| Compound | Space group | Theory | Result |
|---|---|---|---|
| Cr3SbO7 | #160 | PBE+U | largest spin moment on one atom 2.970 μB |
| Sc5InN6 | P-3m1 | DFT-PBEsol | formation energy -1.68 eV/atom |